Calculated properties

- (100)-oriented Tl2ZnSiTe4 surface (I-42m), slab thickness = 4.2 Å: r²SCAN+SOC (remark: doubtful: it includes the strain energy of another functional's geometry) surface energy per unit area 0.22 J/m^2
- (11-20)-oriented Pb2Cd2SnSe5 surface (R-3m), slab thickness = 4.2 Å: DFT (LDA) (remark: doubtful: it includes the strain energy of another functional's geometry) surface energy per unit area 0.38 J/m^2
- (010)-oriented BiAs3Se6 surface (P21/m), slab thickness = 3.8 Å: DFT (LDA) (remark: doubtful: it includes the strain energy of another functional's geometry) surface energy per unit area 0.30 J/m^2
- Si3C (P-6m2), (11-20) surface, 5.1 Å film: hybrid DFT (HSE06) (remark: doubtful: it includes the strain energy of another functional's geometry) surface energy per unit area 0.80 J/m^2
- YAgS2 (P2/m), (100) surface, 13.0 Å film: DFT (r2SCAN) surface energy per unit area 0.40 J/m^2
- (110)-oriented SrRh2As2 surface (P21/c), slab thickness = 7.8 Å: DFT (r2SCAN) surface energy per unit area 0.75 J/m^2
- (10-10)-oriented Ca3Sn surface (P63/m), slab thickness = 12.4 Å: DFT (r2SCAN) surface energy per unit area 0.69 J/m^2
- (010)-oriented Sc6Au5Ga surface (Cmmm), slab thickness = 21.4 Å: HISS (remark: doubtful: it includes the strain energy of another functional's geometry) surface energy per unit area 1.24 J/m^2
- MoNiB2 (P21/m), (010) surface, 9.1 Å film: MACE-MPA-0 (machine-learned potential) surface energy per unit area 3.22 J/m^2
- (100)-oriented Ag4Zn surface (C2/m), slab thickness = 9.5 Å: DFT (r2SCAN) surface energy per unit area 1.11 J/m^2
- (101)-oriented Y5Pd4In surface (P4/mmm), slab thickness = 10.3 Å: PET-OMAD-S (machine-learned potential) (remark: doubtful: the cells may differ in a second way, such as a distortion that only some of them made, so their differences needn't come from the stated change) surface energy per unit area 1.37 J/m^2
- (101)-oriented BaNiAuP surface (P4/nmm), slab thickness = 3.7 Å: GAM (remark: doubtful: it includes the strain energy of another functional's geometry) surface energy per unit area 0.43 J/m^2
- IrAsTe (P213), (001) surface, 12.3 Å film: r²SCAN+rVV10 surface energy per unit area 1.41 J/m^2
- (010)-oriented Ni3Si4 surface (C2/m), slab thickness = 9.0 Å: DFT-PBEsol surface energy per unit area 1.93 J/m^2
- (100)-oriented NiHfAs2 surface (P4/nmm), slab thickness = 9.5 Å: DFT-PBEsol surface energy per unit area 1.45 J/m^2
- (010)-oriented GaAl2B2N5 surface (Imm2), slab thickness = 14.3 Å: r²SCAN+SOC surface energy per unit area 3.00 J/m^2
- (010)-oriented HfPd6Zn5 surface (Cmmm), slab thickness = 18.1 Å: hybrid DFT (HSE06) (remark: doubtful: it includes the strain energy of another functional's geometry) surface energy per unit area 1.40 J/m^2
- CsBr (P63/mmc), (10-10) surface, 12.9 Å film: PET-OMAD-S+D3(BJ) (machine-learned potential) surface energy per unit area 0.26 J/m^2
- (110)-oriented Ta8Cr surface (I4/mmm), slab thickness = 20.6 Å: r²SCAN+rVV10 surface energy per unit area 2.84 J/m^2
- (10-10)-oriented La2Cu6P3 surface (P-62m), slab thickness = 12.4 Å: DFT (r2SCAN) surface energy per unit area 0.94 J/m^2
- (110)-oriented ZrGeO4 surface (I41/amd), slab thickness = 11.9 Å: SevenNet-l3i5+D3(BJ) (machine-learned potential) surface energy per unit area 1.35 J/m^2
- (11-20)-oriented CsAgSnCl6 surface (P312), slab thickness = 10.2 Å: DFT (r2SCAN) surface energy per unit area 0.22 J/m^2
- LaLuO3 (P3m1), (11-20) surface, 5.6 Å film: PET-OMat-S+D3(BJ) (machine-learned potential) surface energy per unit area 1.42 J/m^2
- (111)-oriented Pd3Ag surface (Pm-3m), slab thickness = 11.3 Å: rMS-RPBEl (remark: doubtful: it includes the strain energy of another functional's geometry) surface energy per unit area 1.21 J/m^2